Computed values

TlSe-type TlInTe2, (1 0 1) facet, 5.4 Å thick layer; optB88-vdW (remark: doubtful: the cells may differ in a second way, such as a distortion that only some of them made, so their differences needn't come from the stated change); ionization potential (IP): 4.73 eV
beta-InSe (P63/mmc), sheet, 1 layer; PBE+D3(BJ); ionization potential (IP): 6.00 eV
Ge2Sb4SeTe7 (Cm), 2D form, 2 layers thick; r2SCAN+rVV10 (remark: doubtful); ionization potential (IP): 5.15 eV
CdGeSe2 (R3m), 2D form, 1 layer thick; rev-vdW-DF2 (remark: doubtful); ionization potential (IP): 5.98 eV
BAlP2 (R3m), (11-20) facet, 8.8 Å thick layer; revTPSS; ionization potential (IP): 5.12 eV
InBiTe3 (C2/m), 2D form, 2 layers thick; PBE+D3(BJ) (remark: doubtful: the cells may differ in a second way, such as a distortion that only some of them made, so their differences needn't come from the stated change); ionization potential (IP): 5.23 eV
alpha-quartz-type CO2, (0001) facet, 7.7 Å thick layer; HSE06@PBE; ionization potential (IP): 10.64 eV
GaAlO3 (R-3), (11-20) surface, 9.9 Å film; GGA-PBE; ionization potential (IP): 7.05 eV